Computed values

C₂H₆O₂Se in P1̄; r2SCAN+D4; ΔE_f: -0.31 eV atom⁻¹
CoRuO₄ in Cmmm; r2SCAN; ΔE_f: -1.19 eV atom⁻¹